First-principles data

1. Ge3TiO8 (Pmmm), in the unit cell of Ge3SiO8: r²SCAN mean distance to the nearest neighbour 1.851 Å, mean distance from the Ti site to its 6 nearest neighbours 1.893 Å
2. CaRhSi5 (P4/mmm), on the lattice of CaRhAl5: GGA-PBEsol mean distance to the nearest neighbour 2.649 Å, mean distance from the Si site to its first shell of neighbours 2.913 Å
3. TiSiC2 (P63mc), in the unit cell of HfSiC2: r²SCAN mean distance to the nearest neighbour 1.983 Å, mean distance from the Ti site to its 4 nearest neighbours 2.086 Å
4. BaHSBr (P63mc), on the lattice of BaHSI: r²SCAN mean distance to the nearest neighbour 2.330 Å, mean distance from the Br site to its 13 nearest neighbours 3.836 Å
5. Mo3S5Te (P31m), in the unit cell of Hf3S5Te: r²SCAN+rVV10 mean distance to the nearest neighbour 2.392 Å, mean distance from the Mo site to its 6 nearest neighbours 2.576 Å
6. AuPtRuV (Pmmm), (100) in-plane biaxial strain of +3%, no out-of-plane cell relaxation: r²SCAN (remark: doubtful) mean distance to the nearest neighbour 2.758 Å, shortest distance from V to its first shell of neighbours 2.758 Å, longest distance from V to its first shell of neighbours 2.883 Å
7. Ag4PtNb (F-43m), in the unit cell of NbPtCu4: r²SCAN mean distance to the nearest neighbour 2.524 Å, mean distance from the Ag site to its 6 nearest neighbours 2.389 Å
8. Na2KSb (Fm-3m), (001) in-plane biaxial strain of +1.6%, no out-of-plane cell relaxation: GGA-PBEsol mean distance to the nearest neighbour 3.364 Å, shortest distance from Na to its first shell of neighbours 3.364 Å, longest distance from Na to its first shell of neighbours 3.364 Å
9. Y2RuNiZn (Imm2), +2% biaxial strain in the (001) plane, other dimensions held: r²SCAN mean distance to the nearest neighbour 2.650 Å, shortest distance from Zn to its first shell of neighbours 2.586 Å, longest distance from Zn to its first shell of neighbours 2.663 Å
10. GaPt2Ag4Si (P-6m2), in the unit cell of Mg4Pt2GaSi: r²SCAN mean distance to the nearest neighbour 2.665 Å, mean distance from the Ag site to its 11 nearest neighbours 2.870 Å
11. cotunnite HfO2 (Pnma), -3% uniaxial strain along [010], other dimensions held: r²SCAN mean distance to the nearest neighbour 2.130 Å, shortest distance from Hf to its first shell of neighbours 2.097 Å, longest distance from Hf to its first shell of neighbours 2.482 Å
12. ordered Ga0.25Al0.75As (P3m1), in the unit cell of InAl3As4: r²SCAN mean distance to the nearest neighbour 2.501 Å, mean distance from the Ga site to its 4 nearest neighbours 2.507 Å
13. Hf2Zr2CN3 (P4/mmm), on the lattice of Hf2Nb2CN3: GGA-PBEsol mean distance to the nearest neighbour 2.227 Å, mean distance from the Zr site to its 6 nearest neighbours 2.231 Å
14. Zr2ScMgN (P4/mmm), in the unit cell of MgScTi2N: r²SCAN mean distance to the nearest neighbour 2.301 Å, mean distance from the Zr site to its 2 nearest neighbours 2.103 Å
15. ordered Si0.5Ge0.5O2 (Cc), (001) plane strained biaxially by +0.8%: r²SCAN (remark: doubtful: two programs disagree under PBEsol) mean distance to the nearest neighbour 1.638 Å
16. Al2Sc2InYN6 (Cm), +1.5% shear deformation between [001] and [010]: r²SCAN mean distance to the nearest neighbour 2.135 Å, shortest distance from In to its first shell of neighbours 2.252 Å, longest distance from In to its first shell of neighbours 2.382 Å
17. InGaSSe (P63mc), +1.5% shear strain between [1-100] and [0001]: HSE06+D3 mean distance to the nearest neighbour 2.491 Å, shortest distance from Se to its first shell of neighbours 2.587 Å, longest distance from Se to its first shell of neighbours 2.588 Å
18. dititanium oxide (P42/mnm), in the unit cell of Zr2O: r²SCAN mean distance to the nearest neighbour 2.111 Å, mean distance from the Ti site to its 3 nearest neighbours 2.287 Å
19. BaMgAsBr (P4/nmm), +2% biaxial strain in the (110) plane, other dimensions held: r²SCAN mean distance to the nearest neighbour 2.991 Å, shortest distance from Br to its first shell of neighbours 3.220 Å, longest distance from Br to its first shell of neighbours 3.440 Å
20. MoHf2Ta2P5 (P-6m2), in the unit cell of Ta2Nb2MoP5: r²SCAN mean distance to the nearest neighbour 2.494 Å, mean distance from the Hf site to its 6 nearest neighbours 2.583 Å
21. CGe2Si5 (I-42m), +0.75% shear strain between [110] and [001]: HSE mean distance to the nearest neighbour 2.105 Å, shortest distance from C to its first shell of neighbours 1.945 Å, longest distance from C to its first shell of neighbours 1.951 Å
22. LaZrSi3 (P63/mmc), on the lattice of LaTaSi3: r²SCAN mean distance to the nearest neighbour 2.568 Å, mean distance from the Zr site to its 8 nearest neighbours 2.720 Å
23. Ga2Cu2S5 (P-3m1), in the unit cell of Mn2Ga2S5: r²SCAN+rVV10 mean distance to the nearest neighbour 2.324 Å, mean distance from the Cu site to its 6 nearest neighbours 2.473 Å
24. Cd2Sc (P6/mmm), in the unit cell of YCd2: GGA-PBEsol mean distance to the nearest neighbour 2.962 Å, mean distance from the Sc site to its 14 nearest neighbours 3.310 Å